Simulation summary

Q: What does r²SCAN give for a complex of a nitrogen vacancy and boron substituting for silicon in beta-Si3N4 (at the N site with 3 Si neighbors (average distance 1.73 Å), spin moment 0 μB in the +2 charge state and 1 μB in the +1 charge state) (remark: one charge is never the lowest (negative U))?
A: The mass-weighted displacement ΔQ between the charge states (+2/+1) is 4.09 amu^½ Å and the largest displacement of an atom between the charge states (+2/+1) is 0.52 Å.

Task: estimate the HSE06 result for Zn_Hf point defect close to the interface of amorphous HfO2 on amorphous InGaZn4O7 (d = 1.0 Å from interface 2 into a-HfO2, local coordination 7 × O) (remark: one site in one model; includes a wider rearrangement of the stack; involves a charge at which the stack's own anions bond to each other; not converged with the cell's size; this method missed its lab check; includes rebonding).
Answer: mass-weighted displacement ΔQ between the charge states (+2/0) 28.8 amu^½ Å

Q: What does HSE06 give for interstitial H near the interface of amorphous SiO2 on β-Ga2O3(010) (3.4 Å into the amorphous SiO2 from interface 1, bonded to 1 O at charge +1, bonded to 1 Si at charge -1) (remark: one site in one model; one charge is only metastable; its depth differs with its charge; this method missed its lab check; includes rebonding)?
A: The mass-weighted displacement ΔQ between the charge states (+1/-1) is 9.9 amu^½ Å.

Q: What does HSE06 give for nitrogen in an interstitial position in monoclinic ZrO2 (spin magnetic moments of 1 and 0 μB in charge states +2 and +1, respectively)?
A: The mass-weighted displacement ΔQ between the charge states (+2/+1) is 3.01 amu^½ Å and the largest displacement of an atom between the charge states (+2/+1) is 0.44 Å.

Task: estimate the HSE06 result for an oxygen self-interstitial in ferroelectric orthorhombic HfO2 (spin state with total moment 0 μB for defect charge +2 and 1 μB for defect charge +1, metastable form of the defect at charge +2) (remark: one charge is never the lowest (negative U)).
Answer: mass-weighted displacement ΔQ between the charge states (+2/+1) 6.07 amu^½ Å and largest displacement of an atom between the charge states (+2/+1) 0.67 Å

Task: estimate the HISS result for a complex of selenium on a lattice site and gold on a lattice site in diamond cubic Si (space group Fd-3m) (spin magnetic moments of 1 and 0 μB in charge states 0 and -1, respectively).
Answer: mass-weighted displacement ΔQ between the charge states (0/-1) 2.19 amu^½ Å and largest displacement of an atom between the charge states (0/-1) 0.11 Å

Q: What does r²SCAN give for Li on Ga's site next to interstitial H in β-Ga2O3 (space group C2/m) (on the Ga site with 4 O neighbours at a mean 1.84 Å, net spin 2 μB at charge +1 and 1 μB at charge 0)?
A: The mass-weighted displacement ΔQ between the charge states (+1/0) is 2.09 amu^½ Å and the largest displacement of an atom between the charge states (+1/0) is 0.23 Å.

Q: What does HISS give for aluminum substituting for carbon in 4H-SiC (at the k site of C, total magnetic moment 0 μ_B for q = +5 and 1 μ_B for q = +4) (remark: it has rearranged away from the named sites; an unsure charge correction)?
A: The mass-weighted displacement ΔQ between the charge states (+5/+4) is 1.09 amu^½ Å and the largest displacement of an atom between the charge states (+5/+4) is 0.12 Å.

Task: estimate the HSE06 result for O_i near the a-Al2O3/a-SiO2 interface (z = 5.5 Å into a-Al2O3 (z = 0 at interface 2), nearest bonded atoms 1 O at q = +2 and 2 Al at q = -2) (remark: one site in one model; includes a wider rearrangement of the stack; the defect moves or rebonds away from this site; not converged with the cell's size; its depth differs with its charge; this method missed its lab check; includes rebonding).
Answer: mass-weighted displacement ΔQ between the charge states (0/-2) 33.4 amu^½ Å

Task: estimate the HSE06+D3(BJ) result for the oxygen interstitial (O_i) in the vicinity of the monolayer MoS2/a-HfO2 interface (0.0 Å into the monolayer MoS2 from interface 2, bonded to 1 Hf + 1 S at charge 0, bonded to 1 Hf + 1 S at charge -2) (remark: one site in one model; includes a wider rearrangement of the stack; not converged with the cell's size; this method missed its lab check).
Answer: mass-weighted displacement ΔQ between the charge states (0/-2) 6.3 amu^½ Å

Task: estimate the r²SCAN result for carbon substituting for oxygen in rutile SnO2 (spin magnetic moments of 1 and 0 μB in charge states +3 and +2, respectively) (remark: it has rearranged away from the named sites; the same atoms are lower as another defect).
Answer: mass-weighted displacement ΔQ between the charge states (+3/+2) 10.18 amu^½ Å and largest displacement of an atom between the charge states (+3/+2) 0.73 Å

Q: What does HISS give for hydrogen in an interstitial position in cubic Sc2O3 (spin magnetic moments of 1 and 0 μB in charge states 0 and -1, respectively) (remark: one charge is never the lowest (negative U))?
A: The mass-weighted displacement ΔQ between the charge states (0/-1) is 2.46 amu^½ Å and the largest displacement of an atom between the charge states (0/-1) is 0.16 Å.

Task: estimate the DD-r2SCAN result for a vacancy of Be in wurtzite BeO (space group P63mc) (net spin 2 μB at charge 0 and 1 μB at charge -1).
Answer: mass-weighted displacement ΔQ between the charge states (0/-1) 1.01 amu^½ Å and largest displacement of an atom between the charge states (0/-1) 0.18 Å

Q: What does HISS give for zinc substituting for indium in cubic In2O3 (at the In site with 6 O neighbors (average distance 2.19 Å), spin moment 2 μB in the +1 charge state and 1 μB in the 0 charge state) (remark: the same atoms are lower as another defect)?
A: The mass-weighted displacement ΔQ between the charge states (+1/0) is 3.47 amu^½ Å and the largest displacement of an atom between the charge states (+1/0) is 0.28 Å.

Task: estimate the HSE06 result for germanium substituting for aluminum in alpha-Al2O3 (space group R-3c) (spin magnetic moments of 1 and 0 μB in charge states 0 and -1, respectively) (remark: one charge is never the lowest (negative U)).
Answer: mass-weighted displacement ΔQ between the charge states (0/-1) 2.10 amu^½ Å and largest displacement of an atom between the charge states (0/-1) 0.17 Å

Q: What does HSE06 give for near-interface Al vacancy in Al2O3/Al0.25Ga0.75N(0001) (3.4 Å into the Al0.25Ga0.75N from interface 1 (Ga-face (0001) Al0.25Ga0.75N against Al2O3), site bonded to 4 N) (remark: one site in one model; the defect moves or rebonds away from this site; a broken-symmetry spin state; this method missed its lab check; includes rebonding)?
A: The mass-weighted displacement ΔQ between the charge states (+3/+1) is 12.1 amu^½ Å.